- argentic fluoride (space group P21/c): revPBE electronic DOS in a window of about ±0.2 eV centered on the Fermi energy 0.518 states/eV per atom
- intermetallic PdNi3 (space group Cmmm): LAK electronic DOS in a window of about ±0.2 eV centered on the Fermi energy 0.566 states/eV per atom, avg. Fermi velocity vF 4.201 10⁵ m/s, spin polarization near EF -52.21 %, largest local spin magnetic moment μ_spin 0.970 μB
- Sr2NbZrO6 (space group P4/mmm): DFT-PBE electronic DOS in a window of about ±0.2 eV centered on the Fermi energy 0.216 states/eV per atom
- 2H-vanadium(IV) sulfide, in the TaS2 lattice: DFT (LDA) electronic DOS in a window of about ±0.2 eV centered on the Fermi energy 0.819 states/eV per atom, spin polarization near EF -41.11 %, largest local spin magnetic moment μ_spin 0.529 μB
- bismuth ruthenium aluminum oxide (BiRuAl2O6) (space group R3), in the BiRuFe2O6 lattice: DFT-PBEsol electronic DOS in a window of about ±0.2 eV centered on the Fermi energy 0.454 states/eV per atom, spin polarization near EF -96.35 %, largest local spin magnetic moment μ_spin 0.763 μB
- titanium niobium molybdenum nitride (Ti2NbMoN4) (space group P3m1): DFT-PBE electronic DOS in a window of about ±0.2 eV centered on the Fermi energy 0.648 states/eV per atom
- Ca4SnAs (space group I4mm): DFT (r2SCAN) electronic DOS in a window of about ±0.2 eV centered on the Fermi energy 0.895 states/eV per atom
- Li2Ag2Sn2Sb3As (space group Fmm2): SCAN electronic DOS in a window of about ±0.2 eV centered on the Fermi energy 0.172 states/eV per atom
- Zr2InC MAX phase (space group P63/mmc), (0001) biaxial strain, ε∥ = +3%, ε⊥ = 0: DFT (r2SCAN) electronic DOS in a window of about ±0.2 eV centered on the Fermi energy 0.271 states/eV per atom, strain-induced change in total energy 31.60 meV per atom, average in-plane stress (tensile positive) 8.679 GPa
- palladium nickel silicide (PdNi3Si2) (space group P-3m1), at 3 GPa: LAK electronic DOS in a window of about ±0.2 eV centered on the Fermi energy 0.513 states/eV per atom
- hafnium titanium selenide (Hf2TiSe6) (space group Immm): DFT-PBE electronic DOS in a window of about ±0.2 eV centered on the Fermi energy 0.529 states/eV per atom, spin polarization near EF 62.42 %, largest local spin magnetic moment μ_spin 0.571 μB
- Ni3Si5Bi (space group P3m1): DFT-PBEsol electronic DOS in a window of about ±0.2 eV centered on the Fermi energy 0.258 states/eV per atom